Simulation summary

Compound & Symmetry & Functional & Remark & Bi2Te3–Bi2Se3 mixing energy (R-3m endmembers as reference) [meV per atom] \\
\hline
Bi2TeSe2 & C2/m & r²SCAN+rVV10 & doubtful: it includes the strain energy of another functional's geometry & -6.600 \\